Simulation summary

[harmonic transition-state theory on optB88-vdW//rev-vdW-DF2] CH3CH* → CH3* + CH* on Al-terminated Al3Ta(110) (remark: the same calculation in rev-vdW-DF2 missed its lab check on barriers): 200 °C forward rate constant, log10(k/s⁻¹) = -1.8, 300 °C forward rate constant, log10(k/s⁻¹) = 0.8, 400 °C forward rate constant, log10(k/s⁻¹) = 2.7, base-10 logarithm of the per-site reverse rate constant in s⁻¹ at 300 °C and unit coverages = 0.6
[harmonic transition-state theory on RPBE//rev-vdW-DF2] reaction cyclo[C(CH3)(SiI)CHCHCHCH]* → (MeCp)* + SiI* on Si-terminated ZrSi2(021) (axes c < a < b): 200 °C forward rate constant, log10(k/s⁻¹) = 12.3, 300 °C forward rate constant, log10(k/s⁻¹) = 12.7, 400 °C forward rate constant, log10(k/s⁻¹) = 12.9, base-10 logarithm of the per-site reverse rate constant in s⁻¹ at 300 °C and unit coverages = 2.3
[harmonic transition-state theory on RPBE//rev-vdW-DF2] the reaction Pt(CH3)2* → Pt(CH2)(CH3)* + H* on Pt(111) (remark: a stray imaginary mode, so a lower structure may lie near): 200 °C forward rate constant, log10(k/s⁻¹) = 5.4, 300 °C forward rate constant, log10(k/s⁻¹) = 6.6, 400 °C forward rate constant, log10(k/s⁻¹) = 7.5, base-10 logarithm of the per-site reverse rate constant in s⁻¹ at 300 °C and unit coverages = 5.9
[harmonic transition-state theory on r2SCAN+rVV10//rev-vdW-DF2] cleavage of hydrogen from surface-bound CNH, with CN and H both staying adsorbed, on Al3Ti(110) terminated by aluminum (remark: the same calculation in rev-vdW-DF2 missed its lab check on barriers): 200 °C forward rate constant, log10(k/s⁻¹) = 1.9, 300 °C forward rate constant, log10(k/s⁻¹) = 4.0, 400 °C forward rate constant, log10(k/s⁻¹) = 5.4, base-10 logarithm of the per-site reverse rate constant in s⁻¹ at 300 °C and unit coverages = 2.8